Formula	Symmetry	Case	Method	Remark	Result
ErCuAs<sub>2</sub>	P4/nmm	-	DFT-PBE	not the ground state	density of electronic states g(E) within roughly 0.2 eV on either side of the Fermi level 1.713 states/eV per atom; largest local magnetic moment (spin contribution) 2.586 μB
Pt<sub>2</sub>Si	I4/mmm	+3.6% biaxial strain in the (110) plane, other dimensions held	DFT-PBEsol	-	density of electronic states g(E) within roughly 0.2 eV on either side of the Fermi level 0.263 states/eV per atom; ⟨v<sub>F</sub>⟩ 10.28 10⁵ m/s; E<sub>strain</sub> 59.86 meV/atom; half-trace of the in-plane stress tensor (compression negative) 15.87 GPa
Li<sub>3</sub>Al<sub>2</sub>	R-3m	-	optB88-vdW	-	density of electronic states g(E) within roughly 0.2 eV on either side of the Fermi level 0.200 states/eV per atom
LaPd<sub>2</sub>Sb<sub>2</sub>	P4/nmm	-	DFT-PBEsol	-	density of electronic states g(E) within roughly 0.2 eV on either side of the Fermi level 0.368 states/eV per atom
MoHf$_2$CN$_2$	P3m1	-1% biaxial strain parallel to (0001)	PBE+rVV10L	-	density of electronic states g(E) within roughly 0.2 eV on either side of the Fermi level 0.343 states/eV per atom; E<sub>strain</sub> 3.263 meV/atom; half-trace of the in-plane stress tensor (compression negative) -4.572 GPa
Ag2Cu3AuSn2	Pm	+0.5% biaxial strain in the (001) plane	revPBE	-	density of electronic states g(E) within roughly 0.2 eV on either side of the Fermi level 0.267 states/eV per atom
TaMoW2	Pmmm	-	SCAN	-	density of electronic states g(E) within roughly 0.2 eV on either side of the Fermi level 0.388 states/eV per atom; ⟨v<sub>F</sub>⟩ 8.050 10⁵ m/s
AuCuSn<sub>2</sub>	P-3m1	-3.6% uniaxial strain along [0001]	RPBE	-	density of electronic states g(E) within roughly 0.2 eV on either side of the Fermi level 0.310 states/eV per atom; ⟨v<sub>F</sub>⟩ 11.61 10⁵ m/s
Ti2MoNbRu4	Pmmm	-1.2% biaxial strain in the (100) plane	WC	-	density of electronic states g(E) within roughly 0.2 eV on either side of the Fermi level 0.860 states/eV per atom
TaSi<sub>4</sub>C<sub>5</sub>	Imm2	-	AM05	-	density of electronic states g(E) within roughly 0.2 eV on either side of the Fermi level 0.196 states/eV per atom
HfC	P6<sub>3</sub>/mmc	-	DFT-PBE	-	density of electronic states g(E) within roughly 0.2 eV on either side of the Fermi level 0.230 states/eV per atom
Sc<sub>2</sub>Hf<sub>5</sub>ZrN<sub>2</sub>	Amm2	-2.25% biaxial strain in the (100) plane, other dimensions held	DFT-PBEsol	-	density of electronic states g(E) within roughly 0.2 eV on either side of the Fermi level 0.627 states/eV per atom; E<sub>strain</sub> 19.63 meV/atom; half-trace of the in-plane stress tensor (compression negative) -8.038 GPa